[r2SCAN+SOC] Ba6Ga2O in P21/c, Cs substituting for Ba (site 1 of 3), 1 in 24 (remark: doubtful: it includes the strain energy of another functional's geometry): substitution energy = 0.93 eV
[vdW-DF3-opt1] Al₂As₆GaIn₃ in Cm, substitutional Ge on the In site (site 2 of 3), 1/9 substitution (remark: doubtful: it includes the strain energy of another functional's geometry): substitution energy = 1.10 eV